Simulation summary

r2SCAN run on orthorhombic Ba5NiPd3Cu (Cmc21) finished: ρ_calc = 6.11 g cm⁻³, E_compound − E_competing phases = 61 meV atom⁻¹, cohesive energy of the solid = 3.43 eV atom⁻¹, electronic density of states at the Fermi level N(E_F) = 0.44 per eV per atom
r2SCAN+rVV10 run on triclinic Na3TaBr2F6 (P-1) finished: ρ_calc = 3.70 g cm⁻³, cohesive energy of the solid = 4.56 eV atom⁻¹